Task: estimate the r2SCAN+rVV10, an upper bound result for monoclinic Cs₂Nb₂OSe₅ (space group P2₁).
Answer: barrier to reversing the polarisation 39.8 meV per atom